At the PET-OMAD-S (machine-learned potential) level, LiF in Fm-3m, cubic (at 20 GPa) shows a polycrystalline P-wave velocity of 9.094 km s⁻¹, a transverse wave speed cT in a polycrystalline solid of 5.379 km s⁻¹ and a θD^el of 944.1 K. Experiment gives LiF (Fm-3m) at ambient pressure a longitudinal speed of sound of 7.16 km/s and a Debye temperature of 732 K (calorimetric, low-temperature limit). Experiment gives LiF (NaCl structure, Fm-3m) at ambient pressure a transverse speed of sound of 4.305 km/s (polycrystal, derived from elastic constants and density, VRH average).